DFT results

tetragonal silver indium selenide, F at the Se position by r²SCAN+rVV10 with HSE06 band edges (remark: further charges may be stable) -> transition level above valence band (+1/0) 0.92 eV, transition level below conduction band (+1/0) 0.01 eV
AgAlO2 (space group Pna21), Mn on Al's site, in equilibrium with the phases into which the crystal would decompose by r²SCAN with HSE06 band edges (remark: further charges may be stable) -> formation energy with Fermi level at valence band top (charge +2) -0.17 eV, formation energy with Fermi level at valence band top (charge +1) 0.47 eV, formation energy with Fermi level at valence band top (charge 0) 2.02 eV
sanmartinite (zinc tungstate), (0 1 1) facet, terminated by O over Zn, from the bulk band edges by DFT-r2SCAN -> ionization energy 7.01 eV
Pd3Pb2Se2 (space group R-3m) by DFT-r2SCAN -> volume 21.7 Å³/atom
BaHf(PO4)2 (space group C2/m), N on O's site, site 8j at 0.03 0.26 0.31 by r²SCAN with HSE06 band edges -> unpaired electrons (charge +1) 2, unpaired electrons (charge 0) 1, unpaired electrons (charge -1) 0.00
monoclinic BaCoGa (space group P2_1/m, No. 11) by r²SCAN+rVV10 -> layer thickness between outermost nuclei 5.16 Å, layer spacing in the crystal 9.27 Å, shortest contact between layers 4.96 Å
D019 Mn3Ga, isolated S solute atom by DFT-r2SCAN (remark: it replaces Mn) -> heat of solution at saturation 1.95 eV, change of volume 4.9 Å³ per solute atom
Sc5SeS5 (space group C2/m), (001) surface, ending in S over Sc, S and Sc and, on the other side, ending in Sc over S by DFT-r2SCAN -> mean surface energy 0.98 J/m², mean tensile surface stress averaged over directions 0.4 N/m
CrSn(PO4)2 (space group P21/m), (010) surface, ending in 2 O over CrSnP2O4 by r²SCAN+U -> tensile surface stress averaged over directions -0.3 N/m
orthorhombic Ag2Zr(SeO3)2F2 (space group Cmce, No. 64), Al at the Zr position, μi fixed by the host's decomposition phases by r²SCAN with HSE06 band edges (remark: further charges may be stable) -> formation energy with Fermi level at valence band top (charge 0) 2.46 eV, formation energy with Fermi level at valence band top (charge -1) 3.63 eV
monoclinic Hf4CuSi4 (space group C2/m, No. 12), (0 0 1) facet, terminated by half a layer of Cu over HfSi by DFT-r2SCAN -> work function 4.14 eV
triclinic C26H22Bi2Br6S4 (space group P-1, No. 2), (0 1 -1) facet, terminated by H over H and Br, from the bulk band edges by DFT-HSE06 -> electron affinity 2.81 eV
SiSe2 (space group I-42d), Se vacancy by DD-RSH-CAM -> transition level above valence band (+2/0) 0.94 eV, transition level below conduction band (+2/0) 2.76 eV, transition level above valence band (0/-1) 2.77 eV, transition level below conduction band (0/-1) 0.93 eV, transition level above valence band (-1/-2) 2.95 eV, transition level below conduction band (-1/-2) 0.75 eV
Ca2ScSbO6 (space group P21/c), Sc vacancy by r²SCAN with HSE06 band edges (remark: further charges may be stable) -> zero phonon line (electron capture at charge -2) 3.84 eV, relaxation energy (electron capture at charge -2) 1.33 eV, mean phonon energy (electron capture at charge -2) 54 meV, lower bound on the Huang Rhys factor (electron capture at charge -2) 24.4, classical barrier to nonradiative capture (electron capture at charge -2) 1.19 eV, emission peak if radiative (electron capture at charge -2) 2.51 eV
monoclinic Ag2HgGeSeS3 (space group Cm, No. 8), (1 1 0) facet, terminated by half a layer of Hg over Se and, on the other side, terminated by half a layer of Hg over S by DFT-r2SCAN -> mean surface energy 0.29 J/m², mean tensile surface stress averaged over directions 0.0 N/m
trigonal Mn4B2S6O25 (space group P-3, No. 147), (10-10) facet, terminated by O over O and, on the other side, terminated by 2 O over O by r²SCAN+U -> mean surface energy 0.61 J/m², filled surface states above valence top 0.53 eV, empty surface states below conduction bottom 0.87 eV, mean tensile surface stress averaged over directions 0.2 N/m